DFT results

Within PBEsol ΔSCF on r²SCAN+rVV10 geometries, a surface Ge atom (bonded to H and 2 Ge, and to C of the adsorbate; 0.1 Å above the adsorbate-free surface's top heavy atom) beside reacted InMe3 (split into C2H6In (on Ge) and CH3 (on Ge)) on H-terminated Ge(100)-(2×1) (one H per dimer atom) (surface coverage 0.78 nm⁻²) (remark: its lab check passed, but had no case like this; a 3p hole stands in for the 3d one; other products may be lower) is found to have a Ge 3d5/2 core ionization energy (relative to the vacuum level of the surface with no adsorbate, calibrated using one experimental peak) of 34.08 eV and a Ge 3d5/2 chemical shift referenced to the substrate's own Ge 3d5/2 line of 0.37 eV.